[DFT-HSE06] Cu3Au-type Ni3Pt, AFM stacking of FM (111) layers: computed band gap = 0.00 eV
[r2SCAN-L] MnPd8 (I4/mmm), spin-restricted: computed band gap = 0.00 eV